| compound | system | method | remark | result |
|---|---|---|---|---|
| clean NiSi(010) (Pnma setting, b the shortest axis) | surface Ni atom (bonded to 5 Si, and to Zn of the adsorbate; 0.1 Å below the adsorbate-free surface's top heavy atom) beside intact adsorbed ZnEt2, surface coverage 0.44 nm⁻² | RPBE ΔSCF on r²SCAN+rVV10 geometries | its lab check passed, but had no case like this; the thin slab distorts; the surface is metastable, as it has a lower form; its calibration, in a metal, may not carry over; at best metastable, as a reacted form is lower | core-level Ni 2p3/2 binding energy (from the Fermi level, calibrated to one measured line) 852.97 eV |
| ligand-exchange pathway from In(C2H5)F2 + Zn(C2H5)2 to In(C2H5)2F + Zn(C2H5)F in the gas phase | - | transition-state theory with Eckart tunneling on ωB97M-V//ωB97X-D3(BJ) | not checked against measurements; overstated, as the saddle lies below the reactants; the pair may be trapped as a complex | log10 of the reaction probability per collision (100 °C, high-pressure limit) -0.2; log10 of the reaction probability per collision (200 °C, high-pressure limit) -1.2; log10 of the reaction probability per collision (300 °C, high-pressure limit) -2.2; log10 of the reaction probability per collision (400 °C, high-pressure limit) -2.9 |
| GaN | Mg_Ga–Fe_Ga, charge -1, Cs symmetry, local vibrational mode: the 3rd highest of 3, in a phonon gap | RPBE at r²SCAN's lattice | its lab check passed, but had no case like this | harmonic wavenumber 356 cm-1 |
| Ge(100)-(2×1):H (one H on each dimer atom) with 6.3 H per nm² replaced by Br | cell area 1.28 nm² | r²SCAN+rVV10 | from a provisional projection | mean Br-Ge ICOHP (added Br bonded to 1 Ge) -6.00 eV; mean Br-Ge bond order ICOBI (added Br bonded to 1 Ge) 0.95 |